* NbTiAlO₆ in No. 65: r2SCAN cell volume per atom 10.3 A^3/atom
* BiLiNa₂O₄ in No. 136: r2SCAN+rVV10 cell volume per atom 11.6 A^3/atom
* Sn₂Be₁₅Ge₁₅N₃₂ in No. 1: r2SCANh cell volume per atom 9.5 A^3/atom
* Al₂LiSiB₃O₁₀ in No. 2: r2SCAN cell volume per atom 7.8 A^3/atom
* LiTlBa2Mg4Cr2O8(PO4)4 in R3: r2SCAN+rVV10 cell volume per atom 12.2 A^3/atom
* SrBa₂TeO₆ in No. 148: r2SCAN cell volume per atom 15.9 A^3/atom
* NbZr₂Hf₂C₄N in No. 12: r2SCAN cell volume per atom 12.2 A^3/atom
* Ta₇Si₅As₆Se in No. 115: r2SCAN cell volume per atom 16.4 A^3/atom
* In₄AuCuRh₆Mn₄ in No. 4: r2SCAN cell volume per atom 15.6 A^3/atom
* Ir₂Au₂PtHg₃Te₆ in No. 63: r2SCAN cell volume per atom 25.4 A^3/atom
* Mo₂WO₆ in No. 136: r2SCAN+U cell volume per atom 11.9 A^3/atom
* Al₈ZnPt₅Ni₅Hf in No. 82: r2SCAN cell volume per atom 13.6 A^3/atom
* Ru₆Nb₇B₈ in No. 71: r2SCAN cell volume per atom 11.8 A^3/atom
* AlW₈Hf in No. 83: r2SCAN cell volume per atom 16.2 A^3/atom
* Au₈Ta₉C₆ in No. 147: r2SCAN cell volume per atom 14.5 A^3/atom
* AsS₃ in No. 199: r2SCAN+rVV10 cell volume per atom 25.1 A^3/atom
* Ti4Ta3Hg2B12 in P-3m1: r2SCAN cell volume per atom 10.3 A^3/atom
* K2SnMo2O8 in R3m: HSE06 cell volume per atom 17.0 A^3/atom
* AlGa₇Ca₄O₁₆ in No. 4: r2SCAN cell volume per atom 12.9 A^3/atom
* Al₉Fe₂Ba in No. 191: r2SCAN cell volume per atom 18.1 A^3/atom
* Lu8O11 in P-1: r2SCAN cell volume per atom 14.6 A^3/atom
* NH₄Cu₂Mg₂Br₇ in No. 7: HSEsol cell volume per atom 22.1 A^3/atom
* Ir2Si in P-3m1: r2SCAN+rVV10 cell volume per atom 13.6 A^3/atom
* ordered Ba₀.₈Sr₀.₂O₂ in No. 87: r2SCAN cell volume per atom 16.1 A^3/atom